With r²SCAN, we obtain for Pb substituting for Sb in a sheet of Sb2Te3 (25% Pb) an electron work function of 5.2 eV.
Calculations on an ultrathin sheet of HfTaS2Se2 in P2/m (layer count 2) with LDA yield an electron work function of 5.3 eV.
Calculations on a sheet of In4S3Se3 in Pm (2 layers) with rVV10 (remark: doubtful) yield an electron work function of 4.9 eV.
Calculations on TiVO$_{4}$(100) in Pmma (7.6 Å film) with GGA-PBEsol yield an electron work function of 4.8 eV.
With HISS+SOC, we obtain for a film, in (11$\bar{2}$0) orientation, of SrPtAs (about 11 Å thick (on the ordered crystal's own axes), with Na for the outermost Sr) an electron work function of 4.5 eV.
With GGA-PBEsol, we obtain for TaPd$_{2}$Zn(110) in P4/mmm (4.0 Å film) an electron work function of 4.5 eV.
Calculations on the point defect $\mathrm{S_{Te}}$ (next to 1 Ge and 2 Sb) in a sheet of GeSbTe$_{3}$ (4.17% S) with HISS (remark: doubtful) yield an electron work function of 5.3 eV.
Calculations on LaRh$_{4}$In$_{6}$(001) in I$\bar{4}$2m (14.9 Å film) with BEEF-vdW yield an electron work function of 4.3 eV.
Calculations on MoPd$_{5}$(10$\bar{1}$0) in P$\bar{6}$2m (16.5 Å film) with r²SCAN yield an electron work function of 4.7 eV.
Calculations on BaMnPF(100) in P4/nmm (5.9 Å film) with HSE (remark: doubtful) yield an electron work function of 2.5 eV.
With HSEsol, we obtain for a (100) film of SrPd2InSn (about 9 Å thick (on the ordered crystal's own axes), with Pb for the outermost Sn) an electron work function of 3.7 eV.
Calculations on CoAg$_{2}$Cu$_{3}$(10$\bar{1}$0) in P$\bar{3}$m1 (4.6 Å film) with HSE (remark: doubtful) yield an electron work function of 4.3 eV.
With GGA-PBEsol, we obtain for a film, in (001) orientation, of Zr$_{3}$Au$_{2}$Zn$_{4}$ (about 14 Å thick ({10-11} on the underlying hexagonal axes), with Hg for the outermost Zn) an electron work function of 4.4 eV.
Calculations on the (010) surface of Ca2CrSbO6 in P21/c (8.3 Å film) with GGA-PBEsol yield an electron work function of 4.4 eV.
With r2SCAN+SOC, we obtain for Zr$_{3}$Ti$_{2}$Ag(110) in P4/mmm (4.3 Å film) an electron work function of 3.9 eV.
Calculations on Au$_{8}$Zn$_{2}$Sn(100) in C2/m (14.1 Å film) with HSE yield an electron work function of 4.9 eV.
With HISS, we obtain for a film, in (311) orientation, of IrSn$_{2}$ (about 8 Å thick, with Ge for the outermost Sn) an electron work function of 4.8 eV.
Calculations on the (11-20) surface of HfTe in P-6m2 (11.1 Å film) with r2SCAN+SOC yield an electron work function of 3.6 eV.
With r²SCAN, we obtain for a film, in (100) orientation, of HfNb$_{2}$Si$_{2}$ (about 10 Å thick (on the ordered crystal's own axes), with Ta for the outermost Nb) an electron work function of 4.3 eV.
With HSE12s, we obtain for the point defect $\mathrm{Ti_{Nb}}$ in a sheet of NbAsSe$_{5}$ (1 in 4) (remark: doubtful) an electron work function of 4.9 eV.
With HSE12s, we obtain for a film, in (11$\bar{2}$0) orientation, of LaFe$_{2}$Si (about 8 Å thick (on the ordered crystal's own axes), with Os for the outermost Fe) (remark: doubtful) an electron work function of 3.5 eV.
Calculations on the point defect $\mathrm{V_{In}}^{×}$ (next to 1 In and 3 Te) in a sheet of In$_{2}$TeSe (36-atom cell) with r²SCAN (remark: doubtful) yield an electron work function of 5.9 eV.
Calculations on Y$_{2}$IrGe(010) in P2$_{1}$/m (8.2 Å film) with optPBE-vdW yield an electron work function of 3.8 eV.
With GGA-PBEsol, we obtain for a (110) film of Mg8La (about 14 Å thick ({100} on the underlying cubic axes)) an electron work function of 3.4 eV.
Calculations on Nb$_{4}$SbSe$_{8}$(001) in F$\bar{4}$3m (10.6 Å film) with HISS yield an electron work function of 5.1 eV.
Calculations on L10 FeNi(110) in P4/mmm (8.7 Å film) with LDA yield an electron work function of 5.0 eV.
Calculations on CoNi$_{2}$Zn(11$\bar{2}$0) in R$\bar{3}$m (6.3 Å film) with r²SCAN yield an electron work function of 4.2 eV.
With GGA-PBEsol, we obtain for hexagonal titanium diboride(10$\bar{1}$1) (6.1 Å film) an electron work function of 4.5 eV. When TiB2 (P6/mmm) is measured, the work function is 4.1 eV (298 K).
Calculations on the point defect $\mathrm{I_{S}}$ (site 2 of 3) in a sheet of MoVS$_{3}$Se (16.7% I) with r2SCAN+SOC (remark: doubtful) yield an electron work function of 5.9 eV.
With vdW-DF-cx, we obtain for NiIn$_{3}$(100) in P4$_{2}$/mnm (10.1 Å film) an electron work function of 4.0 eV.
With r2SCAN+rVV10, we obtain for Zr$_{2}$Ni$_{2}$In(110) in Cmmm (3.8 Å film) an electron work function of 3.6 eV.
With GGA-PBEsol, we obtain for the (110) surface of HfPdNi in I4mm (6.9 Å film) an electron work function of 4.4 eV.